| compound | space group | system | functional | remark | result |
|---|---|---|---|---|---|
| tetragonal ordered Rb<sub>0.5</sub>K<sub>0.5</sub>CuC<sub>2</sub> | P-4m2 | 1/1 SL | DFT-r2SCAN | - | median energy of the optical transitions 4.392 eV |
| cubic Ag<sub>3</sub>Pt | Pm-3m | - | rSCAN | - | reflectance at 589 nm 60.84 %; refractive index at 589 nm 1.831; extinction coefficient at 589 nm 3.269; refractive index at 193 nm 1.141; extinction coefficient at 193 nm 1.339 |
| La2Ni2SnSiN2 | P4mm | 1 + 1 superlattice | DFT-HSE06 | - | volume 16.5 Å³/atom |
| monoclinic ordered GaP<sub>0.5</sub>Sb<sub>0.5</sub> | Cm | - | AM05 | - | volume 24.6 Å³/atom |
| monoclinic Al<sub>2</sub>SeSCl<sub>2</sub> | Pm | - | CAM-B3LYP | - | median energy of the optical transitions 11.85 eV |
| Ta2MoFe | P4/mmm | - | DFT (LDA) | - | elastic constant C13 163.3 GPa; elastic constant C33 446.0 GPa; elastic constant C44 63.11 GPa; largest spin moment on one atom 0.561 μB; magnetocrystalline anisotropy per volume (positive for an easy axis) 0.395 MJ/m³; orbital moment of the most magnetic element 0.031 μB |
| hexagonal Au<sub>2</sub>YLaO<sub>4</sub> | P-6m2 | 2/2 SL | DFT-PBEsol | doubtful | hole mass (harmonic mean over directions) 1.374 m_e |
| GdAl2 | Fd-3m | - | DFT-r2SCAN | - | volume 20.4 Å³/atom |
| orthorhombic Pt<sub>2</sub>Mo | Immm | - | DFT (LDA) | - | calculated band gap 0.00 eV |
| Ti2Pt | I4/mmm | - | EAM (force field) | - | elastic constant C44 83.30 GPa; highest zone-centre vibration of the computed cell 261.6 cm⁻¹; Poisson's ratio (Hill average) 0.408; longitudinal speed of sound in a polycrystal 4.429 km/s; transverse speed of sound in a polycrystal 1.748 km/s; elastic Debye temperature 229.7 K |
| tetragonal ordered MgAgAs<sub>0.5</sub>P<sub>0.5</sub> | P4mm | 1/1 SL | PET-OMAD-S (machine-learned potential) | - | elastic Debye temperature 290.6 K |
| tetragonal CrInFBr<sub>2</sub> | P4/mmm | - | DFT-PBEsol | - | bulk modulus 48 GPa |